First-principles data

Formula & Space group & Functional & Remark & Conduction-band effective mass [mₑ] \\
\hline
MoSSe & C2/m & BLYP & doubtful & 0.58 \\